Calculated properties

rev-vdW-DF2 predicts that Mg occupying a single Si vacancy 2.6 Å below the MnP-type RhSi(011) surface with Si termination (cell edges b₀ < a₀ < c₀) has a height h of Mg above the top atoms of the bare surface of -2.35 Å, a Mg displacement from the ideal lattice site of 0.24 Å, a nearest Mg–Rh separation of 2.53 Å, a nearest Mg–Si separation of 2.78 Å, a Bader charge on Mg of 1.49 e and a maximum displacement of the host atoms of 0.42 Å.

rev-vdW-DF2 gives Mg substituting for one W atom at a depth of 1.2 Å in Si-terminated tetragonal WSi2(112) (optimized geometry has Mg off its nominal site) a height h of Mg above the top atoms of the bare surface of -0.12 Å, a Mg displacement from the ideal lattice site of 1.15 Å, a nearest Mg–Si separation of 2.67 Å, a Bader charge on Mg of 1.48 e and a maximum displacement of the host atoms of 0.95 Å.

rev-vdW-DF2 gives Mg substituting for one Mo atom 2.3 Å beneath the stepped Mo(321) surface a height h of Mg above the top atoms of the bare surface of -2.34 Å, a Mg displacement from the ideal lattice site of 0.03 Å, a nearest Mg–Mo separation of 2.74 Å, a Bader charge on Mg of 1.48 e and a maximum displacement of the host atoms of 0.26 Å.